First-principles data

r2SCAN+rVV10 predicts that a surface Si atom (bonded to 4 O, and to N of the adsorbate; 1.4 Å below the adsorbate-free surface's top heavy atom) beside intact adsorbed trimethyl(pyrrolidino)silane on dried amorphous SiO2, with strained, exposed Si and 1.4 free OH per nm² (coverage 0.69 per nm²) (remark: one small patch, and a learned potential made the glass; the surface is metastable, as it has a lower form) has a min. Si-O bond distance of 1.71 Å, a length of the longest silicon–oxygen bond of 1.74 Å and a substrate–adsorbate bond distance d(Si–N) of 1.96 Å.
r2SCAN+rVV10 predicts that a Si atom (in C5H13O2Si; bonded to 2 O and C, and to 2 Mo of the surface) of reacted Si(nPr)(OMe)3 (split into C5H13O2Si (on Mo) and CH3O (on Mo)) on bare Mo(110) (coverage 0.65 per nm²) (remark: other products may be lower) has a min. Si-O bond distance of 1.65 Å, a length of the longest silicon–oxygen bond of 1.79 Å, a Si-C bond distance of 1.91 Å, a d_min(Si_ads–Mo_surf) of 2.59 Å, a Si-Mo bond length to surface (max) of 2.75 Å and a vertical position with respect to the top non-H surface atom prior to adsorption of 2.2 Å.
r2SCAN+rVV10 predicts that a Si atom (bonded to 4 O, and to Co of the surface) of intact adsorbed Si(OEt)4 on CoSi2(111) (bare, Si-Co-Si termination) (surface coverage 0.91 nm⁻²) has a min. Si-O bond distance of 1.67 Å, a length of the longest silicon–oxygen bond of 1.87 Å, a d(Si–Co_surf) of 2.33 Å and a vertical position with respect to the top non-H surface atom prior to adsorption of 1.7 Å.
r2SCAN+rVV10 gives a Si atom (in C6H15O3Si; bonded to 3 O, and to W of the surface) of reacted Si(OEt)4 (split into C6H15O3Si (on W) and C2H5O (on W)) on bare W(110) (coverage 0.88 per nm²) (remark: other products may be lower) a min. Si-O bond distance of 1.64 Å, a length of the longest silicon–oxygen bond of 1.74 Å, a d(Si–W_surf) of 2.50 Å and a vertical position with respect to the top non-H surface atom prior to adsorption of 2.2 Å.